K₃NaAg₂SbBi (Imm2) was studied in LAK (remark: doubtful: it includes the strain energy of another functional's geometry), where its energy per atom referenced to the Pm-ordered phase with 48% unlike pairs equals 0.325 meV atom⁻¹.